Computed values

Task: estimate the a learned potential, on slabs that it relaxed and DFT didn't result for Al3ScC3 (P6_3/mmc).
Answer: weighted surface energy ⟨γ⟩ from the Wulff construction (slabs optimised with an ML potential, not with DFT) 2.47 J/m^2, fractional contribution of the dominant facet family to the Wulff surface area, using MLFF-relaxed rather than DFT-relaxed slabs 64 %, equilibrium morphology flatness from MLFF-optimised slabs without DFT re-optimisation 1.04, elongation of the Wulff construction from slabs optimized with a machine learning interatomic potential but not with DFT 1 and Wulff shape sphericity (MLIP-relaxed slabs, no DFT relaxation) 0.92